Computed values

harmonic transition-state theory on rev-vdW-DF2 gives the reaction IrO(Cp)* → Ir(Cp)* + O* on Ir(100) (remark: this method missed its lab check on barriers; an adsorbate's ring lies on the surface, and has nearly left its metal) a log10 of the rate constant of the forward reaction in s⁻¹ at 200 °C of 6.5, a log10 of the rate constant of the forward reaction in s⁻¹ at 300 °C of 7.6 and a log10 of the rate constant of the forward reaction in s⁻¹ at 400 °C of 8.3.
harmonic transition-state theory on optB88-vdW//rev-vdW-DF2 gives Cl loss from SiHCl3* to give SiHCl2* and Cl* on the Si-terminated (112) facet of tetragonal-phase MoSi2 already carrying 14.5 F adatoms per nm² (lateral cell area: 1.24 nm²) (remark: the same calculation in rev-vdW-DF2 missed its lab check on clean surfaces' barriers; the surface itself rearranges; the layer has a lower arrangement that the search missed; the layer rearranges into a higher form than its reference, and a lower one may exist; may include a further rebuilding of the surface) a log10 of the rate constant of the forward reaction in s⁻¹ at 200 °C of -21.3, a log10 of the rate constant of the forward reaction in s⁻¹ at 300 °C of -15.5 and a log10 of the rate constant of the forward reaction in s⁻¹ at 400 °C of -11.5.
harmonic transition-state theory on r2SCAN+rVV10//rev-vdW-DF2 predicts that the reaction Ru(C2H5)Cp(CO)2* → Ru(C2H5)Cp(CO)* + CO* on Ru(10-11) (remark: the same calculation in rev-vdW-DF2 missed its lab check on barriers; the saddle is mainly another motion than the bond's breaking) has a log10 of the rate constant of the forward reaction in s⁻¹ at 200 °C of 7.9, a log10 of the rate constant of the forward reaction in s⁻¹ at 300 °C of 8.8 and a log10 of the rate constant of the forward reaction in s⁻¹ at 400 °C of 9.5.
harmonic transition-state theory on r2SCAN+rVV10//rev-vdW-DF2 gives the reaction Ni(tmeda)Cl2* → Ni(CH3N(CH2)CH2CH2N(CH3)CH3)Cl2* + H* on Ni/Si-terminated NiSi(111) precovered with 5.2 Cl per nm² (1.54 nm² cell, tmeda: tetramethylethylenediamine) (remark: the same calculation in rev-vdW-DF2 missed its lab check on clean surfaces' barriers; the layer rearranges into a higher form than its reference, and a lower one may exist; the search may have missed a lower arrangement of the layer; may be too fast, as any rise to the separated fragments isn't counted; may be bound too weakly, as this method favours another spin) a log10 of the rate constant of the forward reaction in s⁻¹ at 200 °C of -8.2, a log10 of the rate constant of the forward reaction in s⁻¹ at 300 °C of -4.6, a log10 of the rate constant of the forward reaction in s⁻¹ at 400 °C of -2.1 and a log10 γ (reaction probability per gas-phase collision with the surface, no blocking by the layer, 300 °C) of -15.3.
harmonic transition-state theory on RPBE//rev-vdW-DF2 predicts that the reaction Si2H6* → 2 SiH3* on Si-terminated tetragonal WSi2(112) precovered with 4.0 N(CH3)2 per nm² (lateral cell area: 1.24 nm²) (remark: DFT didn't follow the whole path; the reactant is unbound in this method, so this means little) has a log10 of the rate constant of the forward reaction in s⁻¹ at 200 °C of -14.5, a log10 of the rate constant of the forward reaction in s⁻¹ at 300 °C of -10.2 and a log10 of the rate constant of the forward reaction in s⁻¹ at 400 °C of -7.1.
harmonic transition-state theory on rev-vdW-DF2 gives the reaction Ti(N(CH3)2)2Cl2* → Ti(CH3NCH2)(N(CH3)2)Cl2* + H* on Si-terminated C54-TiSi2(111) precovered with 13.9 H per nm² (lateral cell area: 1.36 nm²) (remark: this method missed its lab check on clean surfaces' barriers; the surface itself rearranges; may include a further rebuilding of the surface; may be too fast, as any rise to the separated fragments isn't counted) a log10 of the rate constant of the forward reaction in s⁻¹ at 200 °C of -1.1, a log10 of the rate constant of the forward reaction in s⁻¹ at 300 °C of 1.3, a log10 of the rate constant of the forward reaction in s⁻¹ at 400 °C of 3.0 and a log10 γ (reaction probability per gas-phase collision with the surface, no blocking by the layer, 300 °C) of -11.3.
harmonic transition-state theory on rev-vdW-DF2 predicts that the elementary step Rh(hfac)* → Rh* + hfac* on the Rh(100) surface (hfac: hexafluoroacetylacetonate) (remark: this method missed its lab check on barriers; a bond is so stretched that an adsorbate may be little more than its pieces) has a log10 of the rate constant of the forward reaction in s⁻¹ at 200 °C of 8.8, a log10 of the rate constant of the forward reaction in s⁻¹ at 300 °C of 9.4 and a log10 of the rate constant of the forward reaction in s⁻¹ at 400 °C of 9.8.
harmonic transition-state theory on RPBE//rev-vdW-DF2 gives the dissociation of Mo(NH3)(PF3)3* into Mo(NH3)(PF3)2* and PF3* on Mo/N-terminated β-Mo2N(001) (remark: a lower path, on which other bonds change too, may exist; only an estimate, as no saddle converged) a log10 of the rate constant of the forward reaction in s⁻¹ at 200 °C of 8.5, a log10 of the rate constant of the forward reaction in s⁻¹ at 300 °C of 9.2, a log10 of the rate constant of the forward reaction in s⁻¹ at 400 °C of 9.7 and a base-10 logarithm of the per-site reverse rate constant in s⁻¹ at 300 °C and unit coverages of 8.8.